According to MACE-MPA-0 (machine-learned potential), orthorhombic W$_{2}$MoO$_{9}$ [Cmmm] (+1% equibiaxial strain in (001), other strain components zero) has an E$_{strained}$ − E$_{unstrained}$ of 3.951 meV per atom and a mean in-plane stress σ$_{∥}$ (positive = tensile) of 3.967 GPa.